First-principles data

Compound	Space group	Functional	Remark	Result
MgZn₂WAs₄	I4̄2m	SOGGA11	-	density of states within about 0.2 eV of the Fermi level 0.077 states/eV per atom
LiRuBi2O6	R3	r²SCAN	not the ground state	bulk modulus 76 GPa